{"compound": "bare α-Al2O3(0001)", "system": "ordered monolayer of the amine C18H39N (R-NH2 → RNH2*, R = octadecyl), 2.56 molecules per nm², 1 per cell", "method": "r²SCAN+rVV10 on rev-vdW-DF2 geometries", "remark": "this kind of calculation missed its lab check; such changes were mostly too negative", "work function shift ΔΦ on coating (vacuum-level step, excluding band bending) [eV]": -1.70}
{"compound": "clean copper (111) surface", "system": "ordered monolayer of the alkyne C12H5F17 (R-C≡CH → RCC* + ½ H2, R = 1H,1H,2H,2H-perfluorodecyl), 2-molecule cell, 3.64 molecules/nm²", "method": "BEEF-vdW on rev-vdW-DF2 geometries", "remark": "this kind of calculation missed its lab check; such changes were mostly too negative", "work function difference (coated minus uncoated) [eV]": 0.03}
{"compound": "clean ruthenium (0001) surface", "system": "ordered monolayer of the carboxylic acid C13H23F3O2 (R-COOH → RCOO* + ½ H2, R = 12,12,12-trifluorododecyl), 1-molecule cell, 3.17 molecules/nm²", "method": "optB88-vdW on rev-vdW-DF2 geometries", "remark": "this kind of calculation missed its lab check; such changes were mostly too negative; noisy by about 0.05 eV", "work function difference (coated minus uncoated) [eV]": -0.16}
{"compound": "clean monoclinic HfO2(001)", "system": "ordered monolayer of the alcohol C18H38O (R-OH → RO* + H*, R = octadecyl, H* on a surface anion), 1-molecule cell, 3.79 molecules/nm²", "method": "r²SCAN+rVV10 on rev-vdW-DF2 geometries", "remark": "this kind of calculation missed its lab check; such changes were mostly too negative", "work function shift ΔΦ on coating (vacuum-level step, excluding band bending) [eV]": -1.34}
{"compound": "clean molybdenum (110) surface", "system": "ordered monolayer of the thiol C12H23F3S (R-SH → RS* + ½ H2, R = 12,12,12-trifluorododecyl), 1-molecule cell, 4.77 molecules/nm²", "method": "BEEF-vdW on rev-vdW-DF2 geometries", "remark": "this kind of calculation missed its lab check; such changes were mostly too negative", "work function difference (coated minus uncoated) [eV]": -0.62}
{"compound": "adsorbate-free Cu2O(111)", "system": "ordered monolayer of the phosphonic acid C12H24F3O3P (R-PO(OH)2 → RPO3H* + H*, R = 12,12,12-trifluorododecyl, H* on a surface anion), 1-molecule cell, 3.23 molecules/nm²", "method": "rev-vdW-DF2", "remark": "this kind of calculation missed its lab check; such changes were mostly too negative; a non-stoichiometric surface may be more stable; includes a rearrangement of the surface", "work function shift ΔΦ on coating (vacuum-level step, excluding band bending) [eV]": 0.02}